Calculated properties

compound  system  method  remark  C_Q(¹⁷O) [MHz]  asymmetry parameter η of the electric field gradient tensor
amorphous 1:1:2 indium-gallium-zinc oxide  O atom (bonded to 1 In, 1 Ga and 1 Zn; 2.65 Å from the defect) at an O vacancy (charge +2; the missing O was bonded to 2 In and 2 Zn; nearest metals Zn at 2.0 Å, In at 2.4 Å, In at 2.4 Å, Zn at 3.0 Å and Ga at 3.4 Å)  r²SCAN  such values missed their lab check; a learned potential made the glass; includes a lasting rearrangement of the glass  4.82  0.29